First-principles data

| compound | case | theory | remark | log10 k (k in s⁻¹) at 200 °C | log10 k (k in s⁻¹) at 300 °C | log10 k (k in s⁻¹) at 400 °C |
|---|---|---|---|---|---|---|
| N penetration into TiSi(210) (Si/Ti termination) | axes b < c < a, the most weakly bound atom of an adsorbed layer of 5.1 N atoms/nm² (5 per cell), with the others left on the surface, from its most stable site on the surface to that up to 2.15 Å deep | r2SCAN+rVV10 + harmonic transition-state theory on rescaled rev-vdW-DF2 geometries and vibrations | not checked against measurements | -0.1 | 2.2 | 3.8 |